N_O defect in amorphous InGaZnO₄, at an O site originally bonded to Ga at 1.88 Å, Zn at 2.06 Å, Ga at 2.15 Å, In at 2.18 Å; HISS (remark: a learned potential made the glass; not checked against measurements, and a related check on crystals missed; a single hole may be bound too weakly; one site in one model; may include the glass's own relaxation; includes a lasting rearrangement of the glass); effective U of the defect: 0.28 eV
interstitial O near the interface of amorphous HfO2 on amorphous InGaZn4O7, 0.5 Å into the amorphous InGaZn4O7 from interface 1, bonded to 1 Ga + 1 Hf + 1 O at charge 0, bonded to 1 Ga + 1 Hf + 2 Zn at charge -2; TASK (remark: one site in one model; the same calculation in HSE06 missed its lab check); defect effective U parameter centered on charge state -1: -0.07 eV
interstitial H near the interface of SiO2 on the polar faces of 4H-SiC, 4.1 Å into the amorphous SiO2 from interface 2, the C face, (000-1), of 4H-SiC against SiO2, bonded to 1 O at charge +1, bonded to 1 Si at charge -1; HISS (remark: one site in one model; the same calculation in HSE06 missed its lab check); defect effective U parameter centered on charge state 0: -0.75 eV
oxygen vacancy near the a-Al₂O₃/a-InGaZnO₄ interface, 2.5 Å into the amorphous InGaZnO4 from interface 2, at a site bonded to 1 Ga + 2 In + 1 Zn; HSE06 hybrid DFT (remark: one site in one model; a nearby site is lower; a lower state of another sort isn't counted; not converged with the cell's size; a lower structure may be missing; this method missed its lab check); defect effective U parameter centered on charge state +1: -2.02 eV
interstitial O₂ in amorphous Ga-Zn-O (Ga:Zn = 2:1), at a site beside a void where it rests at charge 0 as a triplet O2 molecule, with O bonded to no metal, and O bonded to Zn at 2.49 Å; HSE06 hybrid DFT (remark: a learned potential made the glass; not checked against measurements, and a related check on crystals missed; one site in one model); effective U of the defect: 0.24 eV
an As vacancy near the interface of Al2O3 on cation-terminated In0.5Ga0.5As(001), 1.9 Å into the In0.5Ga0.5As from interface 2, the lower cation-terminated (001) face of In0.5Ga0.5As against Al2O3, at a site bonded to 2 Ga + 2 In; HISS (remark: one site in one model; the defect moves or rebonds away from this site; includes a wider rearrangement of the stack; the same calculation in HSE06 missed its lab check); defect effective U parameter centered on charge state -2: -0.67 eV
oxygen vacancy near the a-SiO₂/a-InGaZnO₄ interface, 1.6 Å into the amorphous SiO2 from interface 1, at a site bonded to 2 Si + 1 Zn; TASK (remark: one site in one model; a nearby site is lower; a lower state of another sort isn't counted; the same calculation in HSE06 missed its lab check); defect effective U parameter centered on charge state +1: -3.12 eV
amorphous Ga₂O₃ containing an O_i defect, at a site where it rests at charge 0 as a peroxide ion, with O bonded to Ga at 1.89 Å, Ga at 2.02 Å, and O bonded to Ga at 1.88 Å, Ga at 2.05 Å; r2SCAN meta-GGA (remark: a learned potential made the glass; not checked against measurements, and a related check on crystals missed; a single hole may be bound too weakly; one site in one model); effective U of the defect: -0.67 eV
interstitial H near the interface of amorphous HfO2 on amorphous SiO2, 2.3 Å into the amorphous SiO2 from interface 2, bonded to 1 O at charge +1, bonded to 1 Si at charge -1; TASK (remark: one site in one model; includes a wider rearrangement of the stack; the H stays a proton, with its electrons on the stack's own atoms; not converged with the cell's size; its depth differs with its charge; the same calculation in HSE06 missed its lab check); defect effective U parameter centered on charge state 0: -3.89 eV
N_O defect in amorphous In₂O₃, at an O site originally bonded to In at 2.06 Å, In at 2.08 Å, In at 2.19 Å, In at 2.24 Å; HSE06 hybrid DFT (remark: a learned potential made the glass; not checked against measurements, and a related check on crystals missed; a single hole may be bound too weakly; one site in one model); effective U of the defect: -0.39 eV
interstitial H near the SiO₂/Si(110) interface, 0.0 Å into the Si from interface 2, bonded to 1 O at charge +1, bonded to 1 Si at charge -1; HSE06 hybrid DFT (remark: one site in one model; its depth differs with its charge; this method missed its lab check); defect effective U parameter centered on charge state 0: -0.58 eV
vacant O site near the junction of Si₄O₅N₂ with the (001) surface of Si, 4.3 Å into the amorphous Si4O5N2 from interface 1, at a site bonded to 2 Si; HISS (remark: one site in one model; the same calculation in HSE06 missed its lab check); defect effective U parameter centered on charge state +1: -2.08 eV
interstitial O in amorphous In-Ga-O with an In/Ga atomic ratio of 1/1, at a site where it rests at charge 0 as a peroxide ion, with O bonded to In at 2.24 Å, In at 2.39 Å, In at 2.63 Å, and O bonded to In at 2.13 Å, In at 2.17 Å, Ga at 2.34 Å; r2SCAN meta-GGA (remark: a learned potential made the glass; not checked against measurements, and a related check on crystals missed; a single hole may be bound too weakly; one site in one model; a lower form of another sort isn't counted); effective U of the defect: -0.42 eV